Computed values

Formula, Symmetry, Case, Method, Result
RbRuO3, R-3m, -, DFT-r2SCAN, calculated E_gap 0.0 eV
AgCu2In5, Cm, -0.8% biaxial strain in the (001) plane, PET-OMAD-S (machine-learned potential), V/N 20 Å3/atom